{"formula": "non-polar orthorhombic (Pbcn) HfO2 with Y on 6.25% of the cation sites and compensating vacancies on 1.56% of the O sites", "case": "clamped to the polar phase's (001) plane at -3% biaxial strain, in its own lowest orientation, one quasi-random Hf30Y2O63 cell", "xc": "r²SCAN+rVV10", "remark": "not checked against measurements", "energy difference from the polar Pca2_1 film, E − E_film(Pca2_1) [meV per formula unit]": 26.0}
{"formula": "polar orthorhombic HfO2 (space group 29) with cation-site Sc at 12.5% and compensating O vacancies on 3.12% of the O sublattice", "case": "in-plane cell vectors of the polar phase's (001) plane scaled by 0% biaxial strain, own orientation of lowest energy, one special quasi-random Hf28Sc4O62 cell", "xc": "HSE06 on r²SCAN+rVV10 geometries", "remark": "not checked against measurements", "energy difference from the polar Pca2_1 film, E − E_film(Pca2_1) [meV per formula unit]": 0.0}